Within PBEsol, with HSE06's band energies, Cd3BeS4 [I-42m] is found to have a weighted electron mobility, the mobility times the density-of-states mass to the power 3/2 of 32 cm²/(V s), a weighted hole mobility, the mobility times the density-of-states mass to the power 3/2 of 36 cm²/(V s), a hole mobility in the basal plane, where the crystal is tetragonal, trigonal or hexagonal of 36 cm²/(V s), an electron mobility along c, where the crystal is tetragonal, trigonal or hexagonal of 300 cm²/(V s) and an ambipolar mobility of 65 cm²/(V s).